Calculated properties

When the TMA precursor adsorbed on bare MgO(100) (0.71 intact molecules per nm²) is calculated with r2SCAN+rVV10, the shortest bond from adsorbate C to surface Mg is 2.53 Å, the shortest bond from adsorbate Al to surface O is 1.86 Å and the maximum adsorption-induced Al–C bond length change is 0.054 Å.